Computed values

According to DD-RSH-CAM, a S_O center in normal spinel magnesium aluminate (remark: a further charge may be stable) has a most positive stable charge state of 4 e and a minimum stable charge state of 0.00 e.